DFT results

Task: estimate the GGA-PBEsol result for Zn2HfSnO6 (No. 146).
Answer: formation enthalpy -2.16 eV/atom